Calculations on the sublimation Sn(Me)3(OH)(s) → Sn(Me)3(OH)(g) (chain structure, space group P21, an ordered model of a disordered crystal) with PBE0-D4//rev-vdW-DF2 (remark: the same calculation in rev-vdW-DF2 missed its lab check on differences between like compounds) yield a static sublimation energy without vibrational contributions of 92.6 kJ/mol, a sublimation enthalpy ΔH_sub at 298 K of 84.7 kJ/mol and a ΔE_disp (D4 part of the static sublimation energy) of 61.2 kJ/mol. Calculations on the sublimation 1/4 Zn4(dmae)4(Me)4(s) → ZnC5H13NO(g) (P42/n phase, molecular solid, 2 formula units in each primitive cell) with r2SCAN-D4//rev-vdW-DF2 (remark: the same calculation in rev-vdW-DF2 missed its lab check on differences between like compounds) yield a static sublimation energy without vibrational contributions of 136.8 kJ/mol and a sublimation enthalpy ΔH_sub at 298 K of 132.0 kJ/mol. With rev-vdW-DF2, we obtain for solid Hf(C5H5)2(CH6B)2 (CH6B has SMILES [BH3-]C) (molecular crystal, space group Pna21, 4 formula units per primitive cell, hypothetical packing copied from the Zr analogue) (remark: this method missed its lab check on differences between like compounds; this functional's sublimation energies depend on the pseudopotentials) a static sublimation energy without vibrational contributions of 124.1 kJ/mol, an approximate solid-to-gas enthalpy change at 298 K (static energy change − 2RT) of 119.1 kJ/mol, a ΔE (crystal → unrelaxed gas-phase molecules) of 129.2 kJ/mol and a monomer relaxation energy E(optimized) − E(crystal geometry) of -5.1 kJ/mol. With PBE0-D4//rev-vdW-DF2, we obtain for solid Co(C12H20P)(acac) (C12H20P has SMILES CC(C)(C)c1ccc(C(C)(C)C)[p-]1) (P-1 phase, molecular solid, 2 formula units in each primitive cell) (remark: the same calculation in rev-vdW-DF2 missed its lab check on differences between like compounds) a static sublimation energy without vibrational contributions of 110.9 kJ/mol, an approximate solid-to-gas enthalpy change at 298 K (static energy change − 2RT) of 105.9 kJ/mol and a ΔE_disp (D4 part of the static sublimation energy) of 126.3 kJ/mol. With r2SCAN-D4//rev-vdW-DF2, we obtain for solid Ti(hmds)(C5H5)Cl2 (P-1 phase, molecular solid, 2 formula units in each primitive cell) (remark: the same calculation in rev-vdW-DF2 missed its lab check on differences between like compounds) a static sublimation energy without vibrational contributions of 107.5 kJ/mol, an approximate solid-to-gas enthalpy change at 298 K (static energy change − 2RT) of 102.6 kJ/mol and a ΔE_disp (D4 part of the static sublimation energy) of 69.0 kJ/mol. With PBE0-D4//rev-vdW-DF2, we obtain for the sublimation 1/4 Cu4(C3F5O2)4(s) → CuC3F5O2(g) (C3F5O2 has SMILES O=C([O-])C(F)(F)C(F)(F)F) (disordered molecular crystal modeled as ordered, space group P-1, 2 formula units in the primitive cell) (remark: the same calculation in rev-vdW-DF2 missed its lab check on differences between like compounds; the crystal's bond lengths may be wrong, to judge by measurements) a static sublimation energy without vibrational contributions of 245.1 kJ/mol and a sublimation enthalpy ΔH_sub at 298 K of 237.9 kJ/mol. Calculations on solid Rh(cod)(C5H5) (molecular solid in P21/c, primitive cell of 4 formula units, assumed to pack like the corresponding cobalt compound) with r2SCAN+rVV10//rev-vdW-DF2 (remark: the same calculation in rev-vdW-DF2 missed its lab check on differences between like compounds) yield a static sublimation energy without vibrational contributions of 109.2 kJ/mol and a sublimation enthalpy ΔH_sub at 298 K of 103.7 kJ/mol. Calculations on the sublimation Al2(dmap)2(Me)4(s) → Al2(dmap)2(Me)4(g) (hypothetical molecular crystal isostructural with the In analogue, space group P21/c, 4 f.u. per primitive cell, ordered approximation to a disordered crystal) with rev-vdW-DF2 (remark: this method missed its lab check on differences between like compounds; this functional's sublimation energies depend on the pseudopotentials) yield a static sublimation energy without vibrational contributions of 124.7 kJ/mol, an approximate solid-to-gas enthalpy change at 298 K (static energy change − 2RT) of 119.8 kJ/mol, a ΔE (crystal → unrelaxed gas-phase molecules) of 127.4 kJ/mol and a monomer relaxation energy E(optimized) − E(crystal geometry) of -2.7 kJ/mol. With r2SCAN+rVV10//rev-vdW-DF2, we obtain for solid Mo(C5H5)(allyl)(CO)2 (hypothetical molecular crystal isostructural with the Cr analogue, space group P21/c, 8 f.u. per primitive cell, ordered approximation to a disordered crystal) (remark: the same calculation in rev-vdW-DF2 missed its lab check on differences between like compounds) a static sublimation energy without vibrational contributions of 99.0 kJ/mol and an approximate solid-to-gas enthalpy change at 298 K (static energy change − 2RT) of 94.0 kJ/mol. With PBE0-D4//rev-vdW-DF2, we obtain for solid Zr(C5Me5)(CH6B)3 (CH6B has SMILES [BH3-]C) (crystal of discrete molecules, P43, 4 f.u. per primitive cell) (remark: the same calculation in rev-vdW-DF2 missed its lab check on differences between like compounds) a static sublimation energy without vibrational contributions of 94.7 kJ/mol, an approximate solid-to-gas enthalpy change at 298 K (static energy change − 2RT) of 89.7 kJ/mol and a ΔE_disp (D4 part of the static sublimation energy) of 105.4 kJ/mol. With r2SCAN+rVV10//rev-vdW-DF2, we obtain for Co(SiF3)(CO)4(s) (molecular crystal, space group Cmce, 4 formula units per primitive cell) (remark: the same calculation in rev-vdW-DF2 missed its lab check on differences between like compounds) a static sublimation energy without vibrational contributions of 73.9 kJ/mol and a sublimation enthalpy ΔH_sub at 298 K of 69.1 kJ/mol. With r2SCAN+rVV10//rev-vdW-DF2, we obtain for solid Rh(C8H12)(C7H7O) (C8H12 has SMILES CC1=C(C)C(C)=C1C, C7H7O has SMILES CC([O-])=C1C=CC=C1) (molecular solid in P-1, primitive cell of 2 formula units, assumed to pack like the corresponding cobalt compound) (remark: the same calculation in rev-vdW-DF2 missed its lab check on differences between like compounds) a static sublimation energy without vibrational contributions of 116.7 kJ/mol and an approximate solid-to-gas enthalpy change at 298 K (static energy change − 2RT) of 111.7 kJ/mol.